Calculated properties

Within r²SCAN, vacancy-assisted Cr migration in Re [P63/mmc, no. 194] (occupying the Re lattice site, associated with a missing Re atom) (remark: not checked against measurements) is found to have a migration barrier in all three dimensions of 1.58 eV, a highest transition-state energy among the impurity hops, referenced to the ground-state impurity–vacancy complex of 1.07 eV and a vacancy–solute binding energy, positive for attraction of 0.12 eV.

Within r2SCAN+rVV10//rev-vdW-DF2, an adlayer of CO on the Al-terminated (110) surface of D0₂₃-type ZrAl3 (lateral cell area: 1.47 nm²) (remark: not checked against measurements; at best metastable in rev-vdW-DF2; a forced packing, past saturation) is found to have a mean adsorption energy (per adsorbate, negative for favorable adsorption) at a surface density of 14.3 nm⁻² of -0.59 eV and a mean adsorption energy (per adsorbate, negative for favorable adsorption) at a surface density of 16.3 nm⁻² of -0.43 eV.

The etch step (*Ge)GeF3 + Br(g) → *Ge• + GeBrF3(g) (Br• breaking the last Ge-Ge back bond; once the site has reacted with 2 F2) on F-terminated Ge(110) with one F per top-layer Ge atom (A = 1.36 nm² per surface cell) was studied in r2SCAN+rVV10 (remark: this method missed its lab check on barriers; other bonds change too; semilocal DFT tends to lower or remove radicals' barriers), where its energy barrier of the back reaction from the adsorbed products equals 2.17 eV and its overall barrier height with desorption, max(Ej − Ei) for state j after state i equals 0.64 eV.

An H atom (of a hydroxyl; nearest O at 1.011 and 1.61 Å; its O has Ga at 1.89 Å (which has 4 O), Zn at 2.01 Å (4 O), Zn at 2.25 Å (4 O)) at interstitial H (charge +1; as a hydroxyl; nearest metals Ga at 2.3 Å, Zn at 2.4 Å, Zn at 2.5 Å, Ga at 2.7 Å and Ga at 2.8 Å) in a-Ga-Zn-O (cation ratio Ga:Zn = 1:1) was studied in LAK on r2SCAN geometries (remark: such values missed their lab check, which had only other elements; a learned potential made the glass), where its ²H C_Q equals 0.164 MHz and its EFG asymmetry parameter η equals 0.10.

The reaction O(surface) + 2 HF(g) → 2 F(surface) + H2O(g) on F-substituted β-Ga2O3(010) (rearranged, initially clean, 10.2 O replaced per nm², 2 F per replaced O) (A = 1.37 nm² per surface cell) was studied in RPBE//r2SCAN+rVV10 (remark: not checked against measurements; a rebuilt layer, which a real surface needn't reach), where its mean energy change of the reaction on going from 7.3 nm⁻² to this coverage equals -0.54 eV.

O-assisted conversion of the EtCp ligand on Ir(100) (EtCp* + O* → cyclo[C(CH2CH2)CHCHCHCH]* + OH*) was studied in optB88-vdW//rev-vdW-DF2 (remark: not checked against measurements), where its reaction energy for separately adsorbed reactants and products equals -0.43 eV.

The reaction OH* + EtOH → OEt* + H2O (surface group's replacement) on (101) surface of α-cristobalite SiO2 with 4.9 Q³ silanols per nm² (lateral cell size 1.63 nm²) was studied in r2SCAN+rVV10 (remark: charges from the smooth valence density), where its transition-state Bader charge of the reacting silicon atom equals 3.25 e and its transition-state Bader charge of the reacting hydrogen atom equals 0.66 e.

Within rev-vdW-DF2, the reaction SiH2Cl2* → SiHCl2* + H* on Si-terminated Mo3Si(110) precovered with 5.9 I per nm² (1.35 nm² cell) (remark: this method missed its lab check on clean surfaces' barriers; it binds differently on the clean surface) is found to have a change in apparent activation energy relative to the clean surface, both measured from the gas phase of 2.19 eV.

A Zn atom (bonded to 4 O; 2.76 Å from the defect) at an O vacancy (charge +2; the missing O was bonded to 4 Zn; nearest metals Zn at 2.1 Å, Zn at 2.6 Å, Zn at 2.7 Å, Zn at 2.8 Å and Zn at 3.4 Å) in a-Ga-Zn-O (cation ratio Ga:Zn = 1:5) was studied in LAK on r2SCAN geometries (remark: such values missed their lab check; a learned potential made the glass), where its zinc-67 quadrupolar coupling C_Q equals 41.5 MHz.

An In atom (neighbours O at 2.12, 2.14, 2.20, 2.20, 2.21 and 2.25 Å; nearest metal In at 3.19 Å; 5.07 Å from the defect) at an O vacancy with one H 4.2 Å away (charge 0; as H on metal; the missing O was bonded to 2 In and 1 Ga; the metals nearest to the vacant site are Ga at 1.9 Å, Zn at 1.9 Å, Zn at 2.3 Å, In at 3.1 Å and Ga at 3.8 Å) in amorphous 1:3:2 indium-gallium-zinc oxide was studied in r²SCAN (remark: a learned potential made the glass; this form is never the stable one in HSE06), where its atomic s spin population ρs in the PAW sphere equals 0.003 electrons, its on-site p spin magnetisation within the PAW radius equals 0.002 electrons and its d-orbital spin population in the atom's PAW sphere equals 0.001 electrons.

Within r²SCAN, the C54 TiSi2(001)/3C-SiC(111) (Si-terminated) coincidence interface with Ru at a substitutional Si site (substituting on the most open Si site, one solute atom per 0.59 nm², matched at 3:7 surface cells, rotated by 10.7°, SiC strained by 1.6% and 1%, with a the shortest axis and c the longest) (remark: not checked against measurements; an idealized interface, with no sites tried inside the SiC) is found to have a ΔE_seg from a substitutional site in bulk TiSi2 (negative = attractive) of -3.40 eV.

A Cu interstitial defect in sapphire (Al2O3) (overall spin moment 0 μB when the defect charge is +1, 1 μB when it is 0) was studied in HISS (remark: one charge is never the lowest (negative U); such values missed their lab check), where its Franck–Condon relaxation energy in charge state +1 after a vertical transition from charge state 0 equals 2.20 eV, its HR factor, q = +1, starting at the q = 0 geometry equals 43, its ħΩ (charge +1, +1/0 configuration coordinate) equals 46 meV, its ħΩ (charge 0, +1/0 configuration coordinate) equals 47 meV and its full width at half maximum of the emission band at 0 K for hole capture at charge 0 equals 0.78 eV.

Within RPBE//rev-vdW-DF2, SiH2CH3* on Co/Si-terminated CoSi(100) bearing 0.6 pre-adsorbed 1,4-diisopropyl-1,4-diazabutadiene (iPr-dad) molecules per nm² (1.56 nm² cell, iPr-dad: 1,4-diisopropyl-1,4-diazabutadiene) (remark: the same calculation in rev-vdW-DF2 missed its lab check on clean surfaces; the clean surface's cell may differ in width) is found to have a ΔE_ads relative to the clean surface (positive = weaker adsorption) of -0.03 eV.

Within optB88-vdW//rev-vdW-DF2, TaCl5 adsorbed on the Al-terminated (110) face of Al3Ta after preadsorption of 5.0 C2H5 species per nm² (lateral cell area: 1.4 nm²) (remark: the same calculation in rev-vdW-DF2 missed its lab check on clean surfaces) is found to have a ΔE_ads (negative for stable adsorption) of -0.59 eV.

Within ωB97M-V/C-PCM//B3LYP-D4, Zr–O bond cleavage in Zr(OH)3-OZr(OH)3 (a cluster model of ZrO2) by H3PO4 in aqueous solution (1 further explicit water, [etchant] = 1 M, path with the metal binding the incoming group first) (remark: this method missed its lab check; in ωB97M-V/SMD it lies below a neighboring minimum, so is no barrier from that side; includes the metal's uptake of water; the metal may hold too few waters; forms with a further bridge, which can be much lower, were left out) is found to have a ΔG_TS1 relative to the sum of the isolated reactants (Zr–O bond making, T = 25 °C) of -52.8 kJ mol⁻¹.

the reaction CH3CH2OH* → CH3CHOH* + H* on Ru(0001) precovered with 2.5 acac per nm² (1.59 nm² cell, acac: acetylacetonate) was studied in RPBE//rev-vdW-DF2, where its reverse activation barrier from the separately adsorbed products equals 0.79 eV.

A surface O atom (bonded to H and Si, and to Al of the adsorbate; donating an H bond to O; 0.1 Å above the adsorbate-free surface's top heavy atom) beside intact adsorbed AlMe2(OiPr) on OH-covered 4H-SiC (0001) face (one OH per topmost silicon atom) (θ = 1.02 nm⁻²) was studied in r2SCAN ΔSCF on r2SCAN+rVV10 geometries (remark: its lab check passed, but had no case like this; an idealized termination), where its BE(O 1s) relative to E_vac of the surface prior to adsorption (single-line experimental calibration) equals 537.60 eV.

the gas-phase ligand exchange SiBr4 + Al(N(CH3)2)3 → SiBr3N(CH3)2 + Al(N(CH3)2)2Br was studied in transition-state theory with Eckart tunneling on ωB97M-V//ωB97X-D3(BJ) (remark: not checked against measurements), where its log₁₀[k∞(100 °C)/(cm³ molec⁻¹ s⁻¹)] equals -17.3, its log₁₀[k∞(200 °C)/(cm³ molec⁻¹ s⁻¹)] equals -17.0, its log₁₀[k∞(300 °C)/(cm³ molec⁻¹ s⁻¹)] equals -16.7 and its log₁₀[k∞(400 °C)/(cm³ molec⁻¹ s⁻¹)] equals -16.6.

Within LAK + defect scattering theory, interstitial C next to a vacancy of Ni in Al3Ni [Pnma] (remark: not checked against measurements; a host atom left its site as it relaxed; another form has nearly the same energy) is found to have a direction-averaged residual resistivity per atomic percent in the dilute limit of 48.9 μΩ cm per at.%.

The reaction Si2H6(g) → Si2H5* + H* (dissociative adsorption; Si2H5 goes to the Ge atom and H to the Si atom) at the two atoms of one dimer (bare Si and bare Ge) on Si0.5Ge0.5 (001) 2x1, clean, fully strained to Si, in-plane strain −2.0% (lateral cell area of 2.36 nm²) was studied in r2SCAN+rVV10 (remark: this method missed its lab check on barriers; one random arrangement of the alloy), where its forward reaction barrier from the adsorbed state equals 0.27 eV, its TS energy vs. separated reactants equals -0.34 eV, its reverse activation barrier Ea(rev) equals 1.82 eV and its max(Ej − Ei) over all states i and later states j of the reaction path equals 0.27 eV.

A Cl interstitial defect in NbAl3 [I4/mmm, no. 139] (minimum-energy position, for HCl decomposing to dissolved Cl and free H2) was studied in PBEsol on rescaled r2SCAN geometries (remark: not checked against measurements), where its energy of solution ΔE_sol (ZPE not included) equals 5.64 eV and its dissolution energy with r2SCAN zero-point correction equals 5.65 eV.

A Cl atom (bonded to Ta; Cl-Ta 2.35 Å) of intact adsorbed TaCl5 on bare NiSi (010) substrate (Pnma axes, b < a, c) (θ = 0.89 nm⁻²) was studied in PBEsol ΔSCF on r2SCAN+rVV10 geometries (remark: not checked against measurements; the thin slab distorts; the surface is metastable, as it has a lower form; at best metastable, as a reacted form is lower; a charge-transfer final state, so the main line may lie higher), where its ΔEB(Cl 2p3/2) + Φ(adsorbate-free surface), relative to the average over 5 Cl bonded to Ta in gaseous TaCl5 equals -3.06 eV.

Within harmonic transition-state theory on r2SCAN+rVV10//rev-vdW-DF2, the reaction AlH3(N(CH3)3)* → AlH2(N(CH3)3)* + H* on Al/Ni-terminated NiAl(110) precovered with 3.0 Me-amd per nm² (1.64 nm² cell, Me-amd: N,N'-dimethylacetamidinate) (remark: the same calculation in rev-vdW-DF2 missed its lab check on clean surfaces' barriers; getting through the layer probably has a higher barrier; may be too fast, as any rise to the separated fragments isn't counted) is found to have a log10(kf/s⁻¹) at 200 °C of 13.0, a log10(kf/s⁻¹) at 300 °C of 13.1, a log10(kf/s⁻¹) at 400 °C of 13.1 and a base-10 logarithm of the reaction probability per incident gas molecule at 300 °C, if not blocked by the layer of -0.1.

A substitutional Os impurity at the Ga site in InGaZnO4 [P2/m, no. 10] (Ga and Zn ordered in rows, charge 0, spin 3/2, about Cs symmetry, nucleus: O with 2 Zn at 1.96 Å, 1 Ga at 2.00 Å and 1 Os at 2.22 Å, 2.22 Å from the atom with the most spin) was studied in DD-PBE0 on HSE06 geometries, where its ¹⁷O A_iso equals -39.0 MHz, its uniaxial hyperfine constant b of the oxygen-17 nucleus (A∥ = a + 2b) equals -4.82 MHz, its ¹⁷O nuclear quadrupole coupling e²Qq/h equals -1.10 MHz and its spin-up minus spin-down electron count in the atom's Voronoi cell equals 0.168 electrons.

Within a mean-field microkinetic model on rev-vdW-DF2 (worse than guessing on published processes), thermal atomic layer deposition of Rh on Rh(211) using CpRh(CO)2 and O2 (doses: 10 Pa for 2 s then 100 Pa for 10 s, with 5 s purges) (remark: this model missed its lab check; every site acts as a step edge in the model; the precursor already loosens a ligand as it lands; the model has no sink for the precursor's carbon, so any that stays limits growth; no sign that the precursor is stable; crowding rests on a rough rule; saturation is unsure, as dense layers rebuild the surface; the precursor may go on decomposing, so the real window may end far lower; the film may be impure) is found to have a T_max of the ALD window (temperature scan from 50 to 400 °C) of 400 °C.

A substitutional N impurity at the Se site next to a substitutional Li impurity at the Zn site in ZnSe (lowest formation energy configuration for each q) was studied in HSE06 (remark: not checked against measurements), where its relaxation volume ΔV_rel of the -1 charge state, Fermi energy at the valence band edge equals -19.8 Å^3, its charge-state -1 relaxation volume, Fermi level pinned to the conduction band edge equals -31.3 Å^3, its change in formation energy per unit tensile biaxial strain in the (001) plane for charge state -1 with the Fermi level at the valence band maximum equals 65 meV/%, its strain sensitivity of the defect formation energy under [110] uniaxial tensile stress, signed minimum over orientations (q = -1, Fermi level at VBM) equals 24 meV/% and its strain coefficient of the formation energy (tension positive) for uniaxial loading along [110] with free lateral relaxation, most positive over orientations, charge -1, Fermi level at EV equals 41 meV/%.

the aqueous cleavage of the Si-N bond of Si(OSi(OH)3)(OH)2-NHSiH3 (a cluster model of nitride with silica on it) by OH⁻ with N(CH3)4⁺ (extra explicit H2O: 3, etchant: 1 mol/L, preassociated, mechanism: associative) was studied in ωB97M-V/SMD//B3LYP-D4 (remark: this method missed its lab check; the change with temperature is unreliable; ωB97M-V's Si-N barriers are far below those from measured etch rates), where its Gibbs free energy of activation ΔG‡ at 80 °C for the greatest climb from the reactants or any previously reached minimum equals 54.6 kJ mol⁻¹ and its log10 of the per-bond transition state theory rate in s⁻¹ at 80 °C with 1 M preformed etchant complex equals 4.8.

A primary Sb recoil in Sb2Te3 (tetradymite-type (R-3m), 6-fold Te coordination of the PKA, 140 atoms, 0 K, r2SCAN+rVV10 lattice constants, PKA direction [-0.49 -0.51 1 -0.26] in four-index hexagonal notation, 24° from the nearest PKA→neighbour bond vector, passing 1.3 Å from the Te atom 2.9 Å along its path) was studied in r2SCAN molecular dynamics (remark: not checked against measurements), where its excess energy of the relaxed damaged cell over the undamaged cell following a recoil of 13.1 eV equals 2.92 eV and its excess energy of the relaxed damaged cell over the undamaged cell following a recoil of 14.3 eV equals 2.92 eV.

aqueous [Fe(C6H6O7)(H2O)3] (octahedral, quintet, ligand bound by 1 alcohol OH and 2 carboxyl O, protonated at carboxyl O and coordinated alcohol O; ligand, in any protonation state: citrate) was studied in B3LYP-D4/C-PCM with 12 explicit outer waters, where its dav(Fe–O_carboxyl) equals 2.122 Å, its mean bond length from Fe to the ligand's alcohol OH equals 2.272 Å, its average Fe–O distance to the coordinated water molecules equals 2.149 Å, its number of solute–outer water hydrogen bonds with the solute as donor equals 7 and its number of hydrogen bonds accepted from outer-sphere water molecules equals 7.

Within LDA, SnSSe/HfSe2 heterobilayer (top/bottom) in AbC/BaC stacking, upper layer S-Sn-Se bottom to top (stacking notation starts at the bottom, capitals mark anions, common in-plane lattice imposed on the layers) (remark: not checked against measurements; rough, as the gap is nearly or fully closed) is found to have a stacking energy with respect to AbC AcB of 14.25 meV per unit cell, an interlayer separation measured between the facing planes of atoms of 2.900 Å, a potential step (top vacuum minus bottom vacuum) of 119.9 mV, an interlayer shear phonon frequency with the layers treated as rigid of 13.4 cm⁻¹ and a rigid-layer breathing mode frequency of 29.8 cm⁻¹.

a NbI5 adsorbate on Si-terminated NbSi2(10-12) bearing 7.8 Cl atoms nm⁻² (lateral cell area: 1.53 nm²) was studied in rev-vdW-DF2 (remark: this method missed its lab check on clean surfaces; the surface itself rearranges; the layer rearranges into a lower form than its reference; an adsorbed state may be short-lived; it may split as it lands; the layer has a lower arrangement that the search missed), where its ΔE_ads (negative for stable adsorption) equals -0.62 eV.

Within HSE06 on r2SCAN geometries, a primary Al recoil in AlN [P63mc, no. 186] (wurtzite, PKA bonded to 4 N, 192-atom supercell at 0 K, recoil direction [-0.73 1 -0.27 -0.28], 43° from the direction to a bonded neighbor, impact parameter 1.0 Å with the N atom 3.5 Å ahead, single trajectory at a PKA energy of 88.7 eV) (remark: not checked against measurements) is found to have a stored defect energy after relaxation of 7.45 eV.